DFT results

GdLuO2(O2) in #8; DFT (r2SCAN); maximum on-site magnetic moment 6.84 μ_B; magnetization 0.00 T; min(E_non-FM) − EFM -1 meV per magnetic atom
Ru3OsGa4Al4 in #99; Meep, on r2SCAN; wire grid polarizer contrast ratio at 365 nm 65.8 dB; wire-grid polarizer transmittance at 365 nm 58 %
VTe3 in #63; r2SCAN+rVV10; formation enthalpy -0.25 eV atom⁻¹
LiGe in #141; DFT (r2SCAN); formation enthalpy -0.19 eV atom⁻¹
NiPd3O8 in R-3m; r2SCANh; atomic volume 12.1 Å3/atom
CaZr(AsO4)2 in #119; DFT (r2SCAN); r2SCAN electronic dielectric constant 3.63
GaAl4As5 in #160, temperature: 300; DFT (r2SCAN); lattice thermal conductivity along the most conductive direction at 300 K (BTE, r2SCAN) 54.10 W/m·K; r2SCAN-BTE orientationally averaged lattice thermal conductivity at 300 K in the isotopically pure limit 46.03 W/m·K; four-phonon contribution to the total scattering rate of heat-carrying phonons at 300 K (BTE, r2SCAN) 12.0 %; r2SCAN BTE mean free path Λ50 at 50% thermal conductivity accumulation at 300 K 201.8 nm; κL along a at 300 K (BTE, r2SCAN) 54.10 W/m·K; κL along b at 300 K (r2SCAN, phonon BTE) 54.10 W/m·K
InGa3Al4I16 in P2, gap: HSE06, wavelength: 193, period: 100, width: 30, height: 150; Meep, on r2SCAN with the gap of HSE06; wire grid polarizer contrast ratio at 193 nm 38.0 dB; wire-grid polarizer transmittance at 193 nm 28 %